Formula; Symmetry; Theory; Surface energy per unit area [J/m2]
Hf3GaY2N3(130); Cmcm, orthorhombic; r2SCAN; 1.56